Computed values

- corundum-type Ti$_2$O$_3$ (R-3c, No. 167), fluorine replacing oxygen, 4.17% F-doped: HISS (remark: doubtful: the cell isn't fully relaxed) DOS within ~0.4 eV of E$_F$ 0.125 states/eV per atom
- AgPdRb$_2$F$_6$ (I4/mmm, No. 139), barium replacing rubidium, 1 out of 6: PBEsol DOS within ~0.4 eV of E$_F$ 0.314 states/eV per atom